Calculated properties

At the r2SCAN+rVV10 level, a bilayer of H-MoSTe (S-Mo-Te from the bottom) on MoSe2 in AbA BcB stacking (atomic planes listed from the bottom, A/B/C for anions, layers strained to share one in-plane unit cell) (remark: not checked against measurements) shows a VBM at Γ relative to the vacuum level above of -3.885 eV, a fraction of the VBM probability density in layer 1 from the bottom of 54 %, a fraction of the VBM probability density in layer 2 from the bottom of 46 %, an E_CBM(0.56 Γ→K) − E_vac (top side) of -3.337 eV, a CBM weight on layer 1 from the bottom of 3 % and a CBM weight on layer 2 from the bottom of 97 %.
According to HSE06 (partly with r2SCAN force constants) + T-matrix and Boltzmann transport, Y substituting for B (YB) in zinc-blende boron phosphide in F-43m, no. 216 (charge q = 0, with off-site relaxation of Y, n_def = 1×10²⁰ cm⁻³) (remark: the same calculation in r2SCAN missed its lab check; may not be converged in the phonon mesh; from a small supercell, whose images affect the defect strongly) has a loss of lattice thermal conductivity (LTC) at 300 K of 78 % and an increase in inverse thermal conductivity at 300 K of 6.7 m K/kW.
At the transition-state theory on rev-vdW-DF2//r2SCAN+rVV10 level, the reaction C4H9S* + H2O → BuSH + OH* at a full inhibitor layer of butanethiol (bound by BuSH → C4H9S* + ½ H2; 6.1 per nm²) on bare (111) face of copper (10 Pa gas pressure, 1.48 nm² cell) (remark: r2SCAN+rVV10 missed its lab check on layers' densities and losses; a higher saddle may lie on the way) shows a log10(k_rev/s⁻¹) at 250 °C of 12.8 and a log10 of the reactive sticking probability at 250 °C of -13.1.
At the ωB97M-V//ωB97X-D3(BJ) level, the gas-phase dissociation PCl2(OtBu)⁺ → PCl(OtBu)⁺ + Cl (remark: not checked against measurements) shows a dissociation energy at 0 K of 1.65 eV.
At the r2SCAN-D4//ωB97X-D3(BJ) level, the gas-phase dissociative ionization e⁻ + i-C3F7OCH3 → i-C3F7 + OCH3⁺ (rearranged) + 2 e⁻ (parent molecule: heptafluoroisopropyl methyl ether) shows a 0 K thermochemical threshold energy of 11.00 eV.
According to DFT (r2SCAN), an O vacancy (charge +1; the missing O was bonded to 3 In and 1 Ga; nearest metals In at 2.3 Å, Ga at 2.3 Å, In at 2.4 Å, In at 2.5 Å and In at 3.6 Å) in a-InGaZnO4 at a low density of 4.75 g/cm³ (remark: not checked against measurements; a learned potential made the glass; this form is never the stable one in HSE06) has an RMS field spread σB of the whole In, Ga and H EPR hyperfine pattern about its center of gravity of 267.1 mT, a standard deviation of the full EPR spectrum due to In, Ga and H hyperfine splittings excluding the largest-contributing nucleus of 103.6 mT and an unpaired-spin participation ratio relative to the cell size (about 170 atoms) of 0.062.
At the HSE06 (partly with r2SCAN force constants) + T-matrix and Boltzmann transport level, F substituting for O (FO) in rutile germanium dioxide (defect charge +1, concentration 1e20 cm⁻³, carrier-phonon scattering not included) (remark: the same calculation in r2SCAN missed its lab check on dopants that give free carriers; the defect's scattering is probably a little low) shows an average inverse relaxation time for phonon-defect scattering at 1.5 THz of 0.10 ns⁻¹, an average inverse relaxation time for phonon-defect scattering at 2 THz of 0.36 ns⁻¹, an average inverse relaxation time for phonon-defect scattering at 3 THz of 2.4 ns⁻¹, an average inverse relaxation time for phonon-defect scattering at 4 THz of 11 ns⁻¹, an average inverse relaxation time for phonon-defect scattering at 6 THz of 24 ns⁻¹ and an average inverse relaxation time for phonon-defect scattering at 8 THz of 47 ns⁻¹.
According to r2SCAN+rVV10, bis(ethylbenzene)molybdenum adsorbed on bare (110) face of tungsten (supercell area of 1.13 nm²) (remark: a lower, reacted state exists; a structure isn't fully relaxed; crowded by its periodic images; the adsorbed molecule has a nearly broken bond) has a molecular E_ads, negative for exothermic adsorption of -4.71 eV.
At the scalar-relativistic LDA level, the isolated neutral F–Cl diatomic system (head-on approach along the lowest potential curve found, at the stated c.m. energy) (remark: not checked against measurements) shows a minimum approach distance at an energy of 1000 eV of 0.3499 Å and a minimum approach distance at an energy of 3000 eV of 0.2151 Å.
According to DD-PBE0 + transition-state theory with r2SCAN prefactors, H interstitial in amorphous Ga-Zn-O (Ga:Zn = 2:1) (averaged over samples) (remark: a learned potential made the glass; the activation energy is too high, to judge by measurements) has a log10 of the defect diffusion coefficient in cm²/s for charge state +1 at 100 °C of -18.3, a log10 of the defect diffusion coefficient in cm²/s for charge state +1 at 200 °C of -14.8, a log10 of the defect diffusion coefficient in cm²/s for charge state +1 at 300 °C of -12.4 and a log10 of the defect diffusion coefficient in cm²/s for charge state +1 at 400 °C of -10.8.
According to r2SCAN with spin–orbit coupling + Boltzmann transport with a constant mean free path, CaPdIn4 in Cmcm, no. 63 (at the r2SCAN equilibrium geometry, lattice constants ordered a < c < b) (remark: the same calculation in r2SCAN missed its lab check) has a normal Hall coefficient at 295 K (low field along a, negative for n-type conduction) of 2.46 ×10⁻¹⁰ m³/C, an ordinary low-field Hall coefficient RH for B ∥ b at 295 K (negative for electrons) of 0.309 ×10⁻¹⁰ m³/C, a normal Hall coefficient at 295 K in a weak magnetic field parallel to c (negative for n-type conduction) of 2.88 ×10⁻¹⁰ m³/C and an ordinary RH at 295 K (low-field limit, directional average, negative if electron-like) of 1.88 ×10⁻¹⁰ m³/C.
At the LAK on r2SCAN geometries level, an In atom (bonded to 6 O at 2.09 to 2.25 Å) in amorphous indium-zinc oxide (1:5 In:Zn) (sample 1, generated by quenching, no defect introduced) (remark: such values missed their lab check, which had only other elements; a learned potential made the glass) shows a ¹¹⁵In quadrupolar coupling constant C_Q of -84 MHz.
At the B2GP-PLYP-D3(BJ)//ωB97X-D3(BJ) level, the gas-phase dissociative ionization e⁻ + PH2Et → PH2⁺ + C2H5 + 2 e⁻ (remark: not checked against measurements) shows a 0 K thermochemical threshold energy of 12.64 eV.
At the DFT (r2SCAN) level, interstitial O at the Σ17 (1 -5 5)/(-7 -1 1) asymmetric grain boundary (61.9°) in fluorite CoSi2 (site at rank 3 of 77 in descending stability according to a machine-learned interatomic potential, solute atoms per area 0.99 nm⁻²) (remark: may depend on the cell's size) shows a smallest distance between an oxygen atom and any silicon atom of 1.73 Å and a Voronoi cell volume of the O solute of 12.0 Å3.
According to DFT (r2SCAN), an In atom (bonded to 6 O; to 5 O without the defect; 2.95 Å from the defect) at interstitial H (charge -1; as a hydroxyl; nearest metals Zn at 2.5 Å, In at 2.6 Å, In at 2.7 Å, Zn at 2.8 Å and In at 2.8 Å) in amorphous indium-zinc oxide (1:1 In:Zn) (remark: such values missed their lab check, which had only other elements; a learned potential made the glass; it may ionize in a larger cell; metals trap two of the electrons, and in HSE06 such forms are almost never as stable as charge +1; includes a lasting rearrangement of the glass) has a ¹¹⁵In quadrupolar coupling constant C_Q of -274 MHz and an asymmetry ηQ of the quadrupole coupling tensor of 0.50.
According to r2SCAN+rVV10, an inhibitor layer of butanoic acid (bound by nPrCOOH → C4H7O2* + ½ H2) on bare (0001) face of ruthenium (supercell area of 1.57 nm²) (remark: this method missed its lab check on layers' densities and losses) has a reaction energy per newly adsorbed molecule as the surface density rises from 0 to 0.6 molecules/nm² of -1.70 eV, a reaction energy per newly adsorbed molecule as the surface density rises from 0.6 to 1.3 molecules/nm² of -1.83 eV, a reaction energy per newly adsorbed molecule as the surface density rises from 1.3 to 1.9 molecules/nm² of -1.76 eV, a reaction energy per newly adsorbed molecule as the surface density rises from 1.9 to 2.5 molecules/nm² of -1.92 eV, a reaction energy per newly adsorbed molecule as the surface density rises from 2.5 to 3.8 molecules/nm² of -1.74 eV and a reaction energy per newly adsorbed molecule as the surface density rises from 3.8 to 4.4 molecules/nm² of -1.90 eV.
According to DFT (r2SCAN), a-InGaZnO (In:Ga:Zn = 1:1:2) with one O atom replaced by N (O site whose first shell was Zn (1.93, 2.01, 2.11 Å) and In (2.08 Å), electron chemical potential at the CBM, atomic chemical potentials set by ½N2 and ½O2) (remark: a learned potential made the glass; not checked against measurements, and a related check on crystals missed; a single hole may be bound too weakly; one site in one model) has a formation energy at charge 0 of 4.56 eV.
According to HSE06 ΔSCF, a Ga atom (bonded to 1 H at 1.76 Å and 4 N at 1.99 to 2.03 Å; bonded to the added H; 1.6 Å into the GaN from the interface at the N face (000-1) of GaN) at interstitial H (charge -1; 2.2 Å into the GaN from the interface at the N face (000-1) of GaN) in a stack of Al2O3/GaN(0001) (remark: atoms' shifts narrowly missed their lab check; one small model of the interface; the glass has partly ordered) has a Ga 2p binding energy shift with respect to the same atom without the defect of -0.77 eV.
According to ωB97M-V/SMD//B3LYP-D4, the second transition state in the aqueous oxidation of the Si-C bond of Si(OH)3-CH2SiH3 (a cluster model of SiC or SiCO) by H2O2 with F⁻ (3 further explicit waters, etchant at 1 mol/L, its parts already together, multistep oxidation; at this point: C-O forms, Si-C breaks, O-O breaks and H transfer) has a Si-C Wiberg bond order (bond to the leaving group) of 0.49, an IAO charge on the central Si atom of 1.79 e and a partial charge on the leaving carbon from intrinsic atomic orbital analysis of -1.00 e.
At the PBEsol on rescaled r2SCAN geometries level, a C interstitial defect (C_i) in Nb (niobium) in Im-3m, no. 229 (minimum-energy position, CN = 6 (C–Nb), via dissociation of CH4 into dissolved C and free H2) (remark: the same calculation in r2SCAN missed its lab check on heats of solution) shows a solution energy E_sol excluding zero-point energy of 0.46 eV and an impurity solution energy after r2SCAN zero-point correction of -0.08 eV.
According to HISS, H interstitial in amorphous In-Zn-O (In:Zn = 5:1) (averaged over samples) (remark: a learned potential made the glass; not checked against measurements; some of its traps are shallow in r2SCAN, and may ionise in a larger cell) has an E_CBM − ε(+1/-1), each charge state in its own ground-state site of -0.62 eV.
At the CCSD(T)//ωB97X-D3(BJ) level, the gas-phase DEA reaction InCl(OH) + e⁻ → In(OH)⁻ + Cl (remark: not checked against measurements) shows a 0 K thermochemical threshold energy of 1.83 eV.
At the optB88-vdW//rev-vdW-DF2 level, SiHF adsorbed on the (10-12) facet of NbSi2 with Si as the terminating layer (remark: the same calculation in rev-vdW-DF2 missed its lab check; the surface itself rearranges) shows a formation energy relative to HF(g), SiH4(g) and H2(g) of -1.94 eV.
At the hybrid DFT (HSE06) level, free-standing monolayer h-BN hosting Al at one B site beside one missing N atom (remark: such sites, shapes and spins missed their lab check) shows a M_tot (spin only, q = +1) of 0.0 Bohr magnetons, a nearest-neighbour Al–N distance in charge state +1 of 1.74 Å, a M_tot (spin only, q = 0) of 1 Bohr magnetons, a nearest-neighbour Al–N distance in charge state 0 of 1.79 Å, an atomic charge of Al by Bader partitioning, total charge 0 of 2.28 e and a M_tot (spin only, q = -1) of 0.0 Bohr magnetons.